{"formula": "Zn4OTeS2", "sg": "P-42m, tetragonal", "xc": "OFR2", "excess enthalpy over a mechanical mixture of P-43m Zn4OS3 and P-43m Zn4OTe3 [meV atom⁻¹]": 44.55}